DFT results

Calculations on V_P^{0} (site 1 of 2) in BaMnP2O7 (P-1) (44-atom simulation cell) with HSE06 yield a theoretical width of the largest electronic gap close to EF of 2.253 eV, a theoretical highest occupied to lowest unoccupied eigenvalue gap of 2.253 eV, a total magnetic moment per cell of 15 Bohr magnetons and a largest on-site spin moment of 3.488 Bohr magnetons.
Calculations on BeCd2O3 (Cmc2_1) with PBEsol yield a conduction-band effective mass of 0.21 m_e.
With r2SCAN, we obtain for MgAs2O6(11-20) surface (P-31m) (film thickness 7.2 Å) an ionization potential of 7.95 eV.
Calculations on Cu_i^{0} in Cs2Cu3HfF12 (R-3m) (36 atoms per supercell, pure elements as reference) with r2SCAN+D3(BJ) (remark: not the ground state; doubtful: it includes the strain energy of another functional's geometry) yield a formation energy E_f of 1.72 eV.
Calculations on GeSiC2(100) surface (Ama2) (film thickness 5.3 Å) with r2SCAN+SOC yield a CBM depth below vacuum of 4.66 eV.
Measurements on undoped ZnSe (wurtzite, P63mc) find a band gap of 2.8 eV. With HSE06, we obtain for Si_Zn in wurtzite zinc(II) selenide (P6_3mc) (1 out of 18) a theoretical width of the largest electronic gap close to EF of 1.169 eV and a theoretical highest occupied to lowest unoccupied eigenvalue gap of 1.169 eV.
Calculations on V_Se^{0} (site 7 of 7) in HfSn4S3Se7 (P3m1) (45 atoms per supercell, pure elements as reference) with optB88-vdW (remark: doubtful: it includes the strain energy of another functional's geometry) yield a formation energy E_f of 0.95 eV.
Calculations on a nanosheet of Hf4TiSSe9 (Cm) (number of layers: 1) with HSEsol yield a theoretical minimum direct band gap of 0.906 eV.
With MACE-MPA-0 (machine-learned potential), we obtain for Pb3STeSe (C2/m) a formation energy per atom of -0.49 eV atom⁻¹.
Calculations on TiCuSb (I4/mmm) with r2SCAN yield an a-axis length of 3.918 Å and a cell length c of 13.48 Å.
Calculations on Rh_Ge^{0} in Sr2RuRhGe2 (P-4m2) (24 atoms per supercell, pure elements as reference) with MS-PBEl (remark: doubtful: it includes the strain energy of another functional's geometry) yield a formation energy E_f of 2.42 eV.
Experiment gives CdTe (sphalerite, F-43m) a band gap of 1.5 eV (at Γ). Calculations on CdTe (P42/mnm) with HSE06 yield a theoretical width of the largest electronic gap close to EF of 1.683 eV and a theoretical highest occupied to lowest unoccupied eigenvalue gap of 1.683 eV.